Calculated properties

otherwise hydrogen-saturated 2×1 silicon (001) surface, band of the symmetric C-H stretch of CH3 bonded to Si (one mode per cell) at the reacting site after the step SiH3CH3(g) → SiH3* + CH3* (at the two atoms of one dimer (bare Si and bare Ge)), A_cell = 2.4 nm² by r²SCAN+rVV10 (remark: the product may have lower forms) -> harmonic vibrational wavenumber ν̃ 3012 cm^-1, Morse-corrected vibrational frequency 2884 cm^-1, ω_harm (D in place of H) 2160 cm^-1
densified SiO2 glass, reaction Si-O + NH3 → Si-NH2 + H-O of one molecule with one Si-O bond, lowest-lying among such bonds considered by PBE0-D3(BJ) on r²SCAN+rVV10 geometries (remark: barely checked against measurements; the glass is a bond-switching model; probably about 0.2 eV too low, to judge by coupled cluster on molecules) -> relative TS energy ΔETS (w.r.t. the gas-phase reactant and guest-free glass) 0.21 eV
α-AlF3(11-20), reaction Al(Me2amd)2* + F* + H(Me2amd)(g) → Al(Me2amd)3* + HF(g) (Me2amd = N,N'-dimethylacetamidinate) at a top Al atom (originally bonded to 5 F), 1.39 nm² cell by r²SCAN+rVV10 (remark: not checked against measurements; a state may be metastable) -> reaction energy of the ligand's uptake 1.57 eV
ZrC [Fm-3m], O_{i} migration, O_C at rest (C ejected), p(O2) = 1 bar, infinite dilution, compound formation suppressed by RPBE + harmonic transition-state theory on rescaled r²SCAN geometries and vibrations (remark: not checked against measurements; reaching this path from the most stable site may cost more; beyond the dilute limit, so only a formal value) -> base-10 logarithm of the permeability in atoms per meter per second at 100 °C -2.3, base-10 logarithm of the permeability in atoms per meter per second at 400 °C 6.7, base-10 logarithm of the permeability in atoms per meter per second at 800 °C 11.0
Zn_1 on Cu(100) by transition-state theory on PBEsol with r²SCAN+rVV10's prefactor (remark: the same calculation in r2SCAN+rVV10 missed its lab check on barriers; the prefactor is assumed, and may be tenfold off) -> adatom-surface atom exchange rate per path at 25 °C 0.00059 s⁻¹, adatom-surface atom exchange rate per path at 100 °C 0.88 s⁻¹, adatom-surface atom exchange rate per path at 250 °C 3700 s⁻¹, adatom-surface atom exchange rate per path at 400 °C 370000 s⁻¹
HfO2 [Pca21], polar orthorhombic structure with a > c > b, (001) plane sheared in the [100] direction, all other stresses relaxed to zero by r2SCAN meta-GGA (remark: past the peak, where the crystal may have given way) -> normal strain εn across the shear plane at γ = 7.9% 0.4 %
reaction Al(C2H5)2(Cp)* → Al(C2H5)(Cp)* + C2H5* on Al-terminated NiAl(100) by r²SCAN+rVV10//rev-vdW-DF2 (remark: the same calculation in rev-vdW-DF2 missed its lab check; an adsorbate's ring lies on the surface, and has nearly left its metal) -> activation barrier relative to the adsorbed reactant 0.44 eV
amorphous Ga-Zn-O with Ga:Zn = 1:2, Ga atom (bonded to 4 O; 3.77 Å from the defect) at interstitial H (charge +1; as a hydroxyl; nearest metals Zn at 2.4 Å, Zn at 2.5 Å, Zn at 2.6 Å, Zn at 3.2 Å and Zn at 3.2 Å) by r2SCAN meta-GGA (remark: such values missed their lab check; a learned potential made the glass) -> ⁷¹Ga quadrupolar coupling constant C_Q -12.6 MHz, EFG asymmetry parameter η 0.78
outward diffusion of N at the Al-terminated γ-TiAl(110) surface, indices of the four-atom cell, 1.5 N atoms/nm², from its most stable site up to 2.15 Å deep to that on the surface by RPBE + harmonic transition-state theory on rescaled rev-vdW-DF2 geometries and vibrations (remark: not checked against measurements) -> decimal logarithm of the rate constant k in reciprocal seconds at 200 °C -5.7, decimal logarithm of the rate constant k in reciprocal seconds at 300 °C -2.4, decimal logarithm of the rate constant k in reciprocal seconds at 400 °C -0.1
TaN [P-62m], iodine trapped by the tantalum vacancy, lowest-energy Ta site, I coordinated by 3 N and 1 Ta, vacancy formation energy included, I from HI releasing H2, Ta referenced to the pure element by PBEsol on rescaled r²SCAN geometries (remark: not checked against measurements) -> solution energy without ZPE correction 7.31 eV, ZPE-corrected solution energy (ZPE from r2SCAN) 7.33 eV
bare Ru(0001) surface, band of the antisymmetric N-H stretch of NH2 bonded to two Ru (2 modes per cell) at the reacting site after the step N2H4 → NH2* + NH2* (N2H4 dissociates at its N-N bond), A_cell = 1.0 nm² by r²SCAN+rVV10 (remark: such values missed their lab check in r2SCAN+rVV10; the product may have lower forms) -> harmonic vibrational frequency (intensity-weighted average) 3495 cm^-1, Morse-corrected vibrational frequency 3326 cm^-1, ω_harm (D in place of H) 2576 cm^-1
surface reaction AlO(ads) → Al(ads) + O(ads) on Al/Ru-terminated RuAl(110) by harmonic transition-state theory on rev-vdW-DF2 (remark: this method missed its lab check on barriers) -> log10 of the rate constant of the forward reaction in s⁻¹ at 200 °C 10.4, log10 of the rate constant of the forward reaction in s⁻¹ at 300 °C 10.8, log10 of the rate constant of the forward reaction in s⁻¹ at 400 °C 11.1, log10 of the reverse reaction rate per site in s⁻¹ at unit coverages and 300 °C 10.5
h-BN [P63/mmc], C on B's site next to C on N's site, at the measured lattice, charge -1, spin 1/2, about C2v symmetry, nucleus: B with 3 N at 1.44 to 1.46 Å, 4.35 Å from the atom with the most spin by HSE06 hybrid DFT (remark: in a test radical the isotropic part was over 25% off the all-electron value) -> ¹¹B isotropic HFCC 1.78 MHz, b(¹¹B) (A∥ = a + 2b) 1.05 MHz
luzonite Ga0.75Al0.25As [P-43m], Pb at the Ga position, ordered phase of the alloy by r2SCAN meta-GGA -> unpaired-spin count for q = +1 0.0, unpaired-spin count for q = 0 1, unpaired-spin count for q = -1 0.0, m_loc(Pb), q = 0, PAW-sphere projection 0.09 μB
6-layer WS2 with the layer registry AbA/BcB/CaC/BcB/CaC/BcB, stacking listed bottom to top, anions in uppercase by DFT-LDA (remark: not checked against measurements; the LDA lacks long-range dispersion) -> binding energy per interface between layers 12.10 meV/Å^2
SnF4 (001) surface, reaction Sn* + 4 F* + 3 CF3COOH(g) → Sn vacancy + SnF(CF3COO)3(g) + 3 HF(g) at a top Sn atom (originally bonded to 6 F), A = 1.65 nm² per surface cell by HSE06-D3(BJ)//r²SCAN+rVV10 (remark: r2SCAN+rVV10 missed its lab check on which materials etch) -> total reaction energy per atom removed 3.85 eV